Formula  Symmetry  System  Method  Remark  Shortest N-Ni distance [Å]  Distance of N from the nearest ideal Ni site [Å]
Ni3Al  Pm-3m  interstitial N, most stable site, N next to 6 Ni  r²SCAN  run without spin, though r2SCAN would give the crystal moments  1.83  1.76